Computed values

At the PET-OMAD-S (machine-learned potential) level, MgCdW2O6 (Pmn21, No. 31) shows a shear modulus (Hill average) of 84.84 GPa, a Young's modulus (Hill average) of 223.7 GPa, a Poisson's ratio (Hill average) of 0.318, a longitudinal speed of sound in a polycrystal of 5.866 km/s, a transverse speed of sound in a polycrystal of 3.029 km/s and an elastic Debye temperature of 457.0 K. At the PET-MAD-S 1.6 (machine-learned potential) level, TaNbCN (P4/mmm, No. 123) shows a shear modulus (Hill average) of 117.4 GPa, a Young's modulus (Hill average) of 304.1 GPa, an elastic constant C11 of 384.9 GPa, an elastic constant C12 of 267.2 GPa, an elastic constant C13 of 83.48 GPa and an elastic constant C33 of 590.1 GPa.